single adatom of Fe at a step of type A (square microfacet) on Os(0001) by r²SCAN+rVV10 => nearest-neighbour distance to Os at the foot of the step 2.48 Å, atoms-in-molecules (Bader) charge at the step foot 0.52 e, absolute Hirshfeld spin magnetic moment at the base of the step 3.22 μ_B